First-principles data

Heusler Fe₂TiAl, (100) facet / r2SCAN / surface energy σ: 2.1 J m-2